Sn2Ge3S2Se3 [R3m] (at 0.5 GPa) was studied in HSE06, where its calculated band gap Eg equals 0.25 eV.